First-principles data

DD-PBE0 on HSE06 geometries gives Li on Mg's site next to a vacancy of Mg in MgO (Fm-3m) (charge 0, spin 1/2, about C2v symmetry, nucleus: O with 1 O at 1.33 Å, 1 Li at 2.07 Å and 2 Mg at 2.32 Å, with the most spin, mean of 2 alike) (remark: the sign means little, as η is near 1) a ¹⁷O NQCC of 15.6 MHz.

rev-vdW-DF2 gives MoO2(acac)2 adsorbed on Mo(321) (acac: acetylacetonate) (remark: this method missed its lab check; some starts fell apart, so it may be short-lived) an E_form using solid Mo and CH4, H2O and H2 gases as references of 3.11 eV.

HISS gives Tc on Si's site in diamond cubic Si (Fd-3m) (net spin 2 μB at charge +1 and 1 μB at charge 0) (remark: such values missed their lab check) a vertical photoluminescence energy for electron capture at charge +1 of 1.05 eV, a vertical defect-to-conduction-band transition energy, initial charge 0 of 1.23 eV, a classical (Franck-Condon) emission energy for radiative hole capture at charge 0 of 0.19 eV and an optical ionization energy (vertical) for hole detrapping from charge +1 of 0.37 eV.

r²SCAN+rVV10 gives the band of the O-H stretch of weakly hydrogen-bonded OH bonded to Si (the lower in wavenumber of 2 such; one mode per cell) at the reacting site before the step O-SiMe3* + SiCl4 → O-SiCl3* + SiMe3Cl (earlier: SiMe3(NMe2) binds at O-H and loses NMe2 as HNMe2) on α-cristobalite SiO2(101) slab bearing 4.9 single silanols (≡Si-OH) per square nanometer of surface (1.6 nm² cell) (remark: such values missed their lab check in r2SCAN+rVV10) a band position (harmonic approximation) of 3696 1/cm and a harmonic vibrational frequency upon H-to-D isotopic substitution of 2692 1/cm.

CCSD(T)//ωB97X-D3(BJ) predicts that the gas-phase proton-transfer reaction GeCl4 + (CH3)2NNH2 → GeCl3NHN(CH3)2 + HCl (remark: the same calculation in ωB97M-V missed its lab check on activation energies; its basis overbinds saddles with such heavy atoms, so the barrier is probably too low) has a H(TS) − H(separated reactants) at 298 K on the singlet (S = 0) surface of 56.2 kJ mol⁻¹.

RPBE gives H interface diffusion at the Cu(111) ∥ TaN(0001) CSL interface (WC-type TaN, Ta termination) (matched at 4:3 surface cells, rotated by 30°, TaN strained by -0.6% and -0.6%) (remark: the same calculation in r2SCAN missed its lab check; an idealized interface) an activation enthalpy of diffusion in the [-101] direction, including any defect formation enthalpy of 0.43 eV, an activation enthalpy of diffusion in the [1-21] direction, including any defect formation enthalpy of 0.43 eV, a change in diffusion activation energy from bulk to boundary (direction of lowest activation energy) of 0.12 eV and an activation energy of the triple product sδD_gb minus that of bulk diffusion (easiest direction) of -0.54 eV.

RPBE//rev-vdW-DF2 predicts that CH3CH2I* dissociation to CH3CHI* + H* on C2H5/Ru(0001) with 4.9 C2H5 species/nm² (1.02 nm² cell) (remark: the layer has a lower arrangement that the search missed; the barrier may be too high, as the path starts above the reactants' lowest state; the layer rearranges into a higher form than its reference, and a lower one may exist; the search may have missed a lower arrangement of the layer; a reactant or product has no intact minimum; the clean surface's value is doubtful) has a ΔETS relative to the clean surface (gas-phase reference for both) of 2.46 eV.

HSE06 ΔSCF on r²SCAN geometries predicts that Al on Zn's site next to Cu on Zn's site in wurtzite ZnO (P63mc) (charge 0, atom: Al with 4 O at 1.75 to 1.80 Å, part of the defect) (remark: such values missed their lab check, which had only other elements) has an Al 2p XPS chemical shift vs. Al on the Zn site (q = +1) of -0.66 eV.

r²SCAN+rVV10 gives a C atom (bonded to H, 2 C and Pt; one of 4 alike) of intact adsorbed Pt(MeCp)Me3 on clean monoclinic HfO2(-111) surface (coverage 0.76 per nm²) a bond length d(C-H) of 1.08 Å, a minimum bond distance r_min(C–C) of 1.42 Å, a C-C bond length (max) of 1.44 Å, a bond length d(C-Pt) of 2.30 Å and a height h above the top non-H atom of the adsorbate-free slab of 4.8 Å.

RPBE//rev-vdW-DF2 predicts that SiH2Cl2 on Co/Si-terminated CoSi(100) with 0.6 iPr-dad nm⁻² preadsorbed (1.56 nm² cell, iPr-dad: 1,4-diisopropyl-1,4-diazabutadiene) (remark: the same calculation in rev-vdW-DF2 missed its lab check on clean surfaces; an adsorbed state may be short-lived) has a surface binding energy of the adsorbate, Eb (negative if bound) of -0.86 eV.

r²SCAN ΔSCF on r²SCAN+rVV10 geometries predicts that a surface O atom (bonded to 2 Zr, and to Ga of the adsorbate; level with the adsorbate-free surface's top heavy atom) beside intact adsorbed GaEt3 on clean monoclinic ZrO2(-111) surface (coverage 0.75 per nm²) (remark: its lab check passed, but had no case like this) has an O 1s binding energy (referenced to the vacuum level of the adsorbate-free surface, calibrated to one measured line) of 534.68 eV, an oxygen 1s core-electron binding energy shift (ΔCEBE) from the same level in the substrate of -0.47 eV, an initial-state contribution to the substrate-referenced oxygen 1s binding-energy shift of -0.62 eV and an O 1s final-state shift vs. the substrate line of 0.15 eV.

rev-vdW-DF2 gives monolayer boron phosphide on a polar monolayer of α-In2Se3-type Ga2S3 (2×2 on √3×√3 cells, rotated by 30°, the polar layer strained to fit, the polar layer's dipole away from boron phosphide, which lies on its sixfold side) (remark: not checked against measurements; rough, as the gap is nearly or fully closed) a valence band edge of boron phosphide relative to the vacuum below the polar layer of -4.336 eV.

r²SCAN+rVV10 on rev-vdW-DF2 geometries predicts that an ordered monolayer of the carboxylic acid C11H5F17O2 (R-COOH → RCOO* + ½ H2, R = 1H,1H,2H,2H-perfluorodecyl) on bare WC(0001), ending in W (3.42 molecules per nm², 1 per cell) (remark: this kind of calculation missed its lab check; such changes were mostly too negative; a carboxylate has bent over, and binds through its carbon too) has a ΔΦ of 0.23 eV.

optB88-vdW//rev-vdW-DF2 gives the reaction RhH(CO)4* → RhH(CO)3* + CO* on Rh(111) precovered with 7.9 CO per nm² (1.01 nm² cell) (remark: the same calculation in rev-vdW-DF2 missed its lab check on clean surfaces' barriers; a bond is so stretched that an adsorbate may be little more than its pieces; a ligand is bound by another atom than usual; a pose with a barely broken bond is lower; an adsorbed state may be short-lived; the saddle has no imaginary mode on a rigid slab; the top lies below the separated reactants or products) an activation energy (Ea) relative to the adsorbed reactant state of -0.06 eV.

HSE predicts that the P-C pair (P_Si–C_Si) in 4H-silicon carbide (P63mc) (4H polytype, charge 0, spin 1/2, on the quasi-cubic site of Si and the quasi-cubic site of Si, about C1 symmetry, nucleus: P with 4 C at 1.71 to 1.84 Å, part of the defect, 3.53 Å from the atom with the most spin) (remark: this charge is never the stable one; the isotropic part lacks core polarization) has a ³¹P HFC Axx (principal value of smallest magnitude) of -6.83 MHz, a ³¹P A-tensor principal component of second-largest magnitude of -7.80 MHz and a ³¹P HFC Azz (principal value of largest magnitude) of -8.78 MHz.

GGA-PBEsol predicts that the open [11-2] step on the (111) surface of cobalt disilicide (fluorite structure, unreconstructed, terrace ending in a whole Si-Co-Si layer, one layer high, from the vicinal (597) surface with terraces 13.2 Å wide, third lowest-energy edge termination in PBEsol at midway chemical potentials, whose least coordinated atom is Co with 4 neighbours, with 1 fewer Si atom per period than the crystal and its terraces would have, for the Co atom with 4 neighbours within 2.76 Å) has an outward displacement from the bulk position normal to the vicinal surface of -0.16 Å, a mean signed deviation of bond lengths from their bulk values of -2.8 % and a centre of gravity of the occupied d states referenced to the Fermi energy of -1.56 eV.

DD-PBE0 on r²SCAN geometries predicts that an extra La atom in amorphous SiOₓ with x = 1.75 (charge +2, Fermi level at mid-gap, mean over cells' lowest sites) (remark: not checked against measurements; the glass is a bond-switching model) has a solution energy relative to an isolated La atom of -3.33 eV.

transition-state theory on ωB97M-V//r²SCAN+rVV10 gives the ligand transfer F* + SiHCl(CH3)2 → H* + SiFCl(CH3)2, which hands H to a top Mg atom (originally bonded to 5 F) on MgF2(110) (1.58 nm² cell) (remark: r2SCAN+rVV10 missed its lab check on barriers; a lower path may exist; the barrier may be largely the molecule's release from another site; the products lie above the transition state) a base-10 logarithm of the forward rate per unoccupied site in s⁻¹, from the gas at 1 Torr, 150 °C of -7.0, a base-10 logarithm of the forward rate per unoccupied site in s⁻¹, from the gas at 1 Torr, 250 °C of -5.6, a base-10 logarithm of the forward rate per unoccupied site in s⁻¹, from the gas at 1 Torr, 350 °C of -4.6, a common logarithm of the elementary-step rate constant in s⁻¹ at 150 °C, referenced to the adsorbed state of -6.0, a common logarithm of the elementary-step rate constant in s⁻¹ at 250 °C, referenced to the adsorbed state of -2.6 and a common logarithm of the elementary-step rate constant in s⁻¹ at 350 °C, referenced to the adsorbed state of -0.3.

optB86b-vdW on r²SCAN geometries predicts that Os impurity in Ni2Al3 (P-3m1) (rich limits set by the pure elements or spontaneous vacancies, ignoring other compounds) (remark: the same calculation in r2SCAN missed its lab check; this route is in doubt) has an activation energy for Al-vacancy-mediated diffusion at equilibrium under Ni-rich conditions, referenced to the most stable site of 3.33 eV and an activation energy for Al-vacancy-mediated diffusion at equilibrium under Al-rich conditions, referenced to the most stable site of 6.93 eV.

r²SCAN gives an O atom (bonded to 4 In; 3.18 Å from the defect) at interstitial H (charge -1; as H on metal; nearest metals In at 1.8 Å, In at 2.7 Å, Zn at 2.9 Å, In at 2.9 Å and Zn at 3.5 Å) in amorphous oxide of In and Zn in the atomic ratio 1:1 (remark: not checked against measurements; a learned potential made the glass; the structure isn't a minimum in HSE06; usually not the lowest form at this charge; without the cell's charged background, about 0.2 eV higher per unit of positive charge; with the core hole its sign may differ) an O 1s XPS binding energy shift (initial-state approximation) referenced to the mean of all O sites in the defect-free film of 0.02 eV and an initial-state O 1s core-level binding energy shift relative to the same atom in the defect-free structure of 0.09 eV.

r²SCAN predicts that vacant O site near the boundary between non-crystalline Al2O3 and non-crystalline SiO2 (1.7 Å into the amorphous SiO2 from interface 1) (remark: one site in one model; a metastable level in HSE06; the same calculation in HSE06 missed its lab check) has a +2/+1 trap level above the valence band edge of amorphous Al2O3 of 2.09 eV and a +1/0 trap level above the valence band edge of amorphous Al2O3 of 1.50 eV.

r²SCAN+rVV10 predicts that the etch step F2(g) → 2 F (together on its neighbour Si), with the surface's Si-Si and Si-Ge parted, and Si-Ge formed (the first reaction of F2 near the Si-Si back bond of (*Ge)(*GeH)(*Si)SiH) on (100) surface of Si0.5Ge0.5 in the 2×1 reconstruction with one H at each end of every dimer (near the site: one Si that starts bonded to Si at 2.36, Si at 2.36, Si at 2.39 and Ge at 2.41 Å, 1.22 nm² cell) (remark: one random arrangement of the alloy) has a dipole change Δμ per cell along the outward surface normal (adsorbed-product state minus starting surface) of -0.10 e Å.

PBEsol on r²SCAN geometries gives Zn diffusing interstitially in Ta4N5 (I4/m) (remark: not checked against measurements) a migration energy along [001] of 5.42 eV, an Em (3D), upper bound of 5.44 eV and a transition-state solution energy of Zn, highest saddle, vs. elemental bulk Zn of 7.57 eV.

r²SCAN gives a Ga atom (bonded to 5 O; 2.79 Å from the defect) at interstitial H (charge -1; as a hydroxyl; nearest metals Ga at 2.3 Å, Ga at 2.8 Å, Ga at 2.8 Å, Ga at 2.8 Å and Ga at 3.2 Å) in amorphous oxide of In and Ga in the atomic ratio 1:5 (remark: not checked against measurements; a learned potential made the glass; the structure isn't a minimum in HSE06; metals trap two of the electrons, and in HSE06 such forms are almost never as stable as charge +1; without the cell's charged background, about 0.2 eV higher per unit of positive charge; with the core hole its sign may differ) a Ga 1s XPS binding energy shift (initial-state approximation) referenced to the mean of all Ga sites in the defect-free film of -0.20 eV and an initial-state Ga 1s core-level binding energy shift relative to the same atom in the defect-free structure of -0.15 eV.

optB88-vdW//rev-vdW-DF2 gives the reaction HI* + O* → OH* + I* on Al-terminated D023-ZrAl3(110) (remark: the same calculation in rev-vdW-DF2 missed its lab check; no saddle was found on the path) a barrier along the proposed path, relative to the separately adsorbed reactants of 0.09 eV.

r²SCAN-D4//ωB97X-D3(BJ) gives the gas-phase electron–BH2(NiPr2) collision process yielding the BH(NiPr2)⁺ fragment ion, a neutral H atom and 2 free electrons (remark: not checked against measurements) a thermochemical threshold at 0 K of 10.20 eV.

HSE predicts that the C-Be pair (C_As–Be_B) in cubic boron arsenide (F-43m) (in its lowest form at each charge) (remark: not checked against measurements) has a trap level Et − Ev (0/−) of 0.11 eV, a pressure coefficient of the (0/-1) charge transition level with respect to the valence band edge of -5 meV/GPa and a ∂(E_CBM − ε(0/-1))/∂P of -1 meV/GPa.

r²SCAN predicts that amorphous MoN with one Mo atom replaced by Sb (mean over sites) (remark: not checked against measurements; a learned potential made the glass; other atoms move most in some hops; some hops don't start from their lowest state; sites were chosen for an easy hop of the host's atom) has an activation barrier for a jump into an adjacent vacant Mo site of 0.54 eV.

HISS predicts that Bi on Ga's site in zinc-blende GaAs (F-43m) (net spin 1 μB at charge +1 and 0 μB at charge 0) has a total mass-weighted distortion ΔQ (+1/0) of 1.40 amu^½ Å and a largest shift in atomic position between the relaxed +1 and 0 charge states of 0.06 Å.

HSE gives the Mg-C pair (Mg_Al–C_O) in sapphire (alumina) (charge 0, spin 1/2, about C1 symmetry, nucleus: Al with 5 O at 1.79 to 2.06 Å and 1 C at 2.00 Å, 2.0 Å from the atom with the most spin) a spin density integrated over the atom's Voronoi cell of 0.026 electrons, an atomic s spin population ρs (PAW sphere) of 0.002 electrons, a site-projected net spin of p character (PAW sphere) of 0.008 electrons and an integrated d spin density inside the atomic PAW sphere of 0.008 electrons.

PBEsol at r²SCAN's lattice predicts that the Si-Si pair (Si_La–Si_La) in A-type lanthanum oxide (charge 0, C1 but nearly Cs symmetry, local vibrational mode: the highest of 6, mainly a stretch of O-Si) (remark: its lab check passed, but had no case like this) has a harmonic wavenumber ν̃ of 839 1/cm.

HSE06 on r²SCAN geometries predicts that a Ga atom (bonded to 4 O; 3.33 Å from the defect) at interstitial H (charge -1; as a hydroxyl; nearest metals Ga at 2.4 Å, Ga at 2.5 Å, In at 2.5 Å, Ga at 3.3 Å and Ga at 3.5 Å) in amorphous In-Ga-Zn oxide (In:Ga:Zn = 1:4:1) (remark: such values missed their lab check; a learned potential made the glass; the structure isn't a minimum in HSE06; metals trap two of the electrons, and in HSE06 such forms are almost never as stable as charge +1; includes a lasting rearrangement of the glass) has a C_Q (e²qQ/h) of ⁷¹Ga of 19.8 MHz.